| compound | symmetry | method | result |
|---|---|---|---|
| orthorhombic BaInF5 | No. 19 | r²SCAN + spin-orbit coupling | valence-band spin-splitting energy 0.00 meV; spin splitting of the conduction band 0.00 meV |
| Ce6TiSi2S14 | P3 | r2SCAN | E_VBM − E_VBM(opposite spin) 1.72 eV; absolute difference between majority- and minority-spin CBM energies 0.27 eV |